| Compound | Method | Valence band offset (first layer relative to the second layer) [eV] | Theoretical band gap E_g of the first layer [eV] | Theoretical band gap E_g of the second layer [eV] |
|---|---|---|---|---|
| LaAl0.25In0.75O3/KNbO3 on LaAl0.25In0.75O3(001) | a dielectric-dependent hybrid + spin-orbit coupling | -0.108 | 5.284 | 2.800 |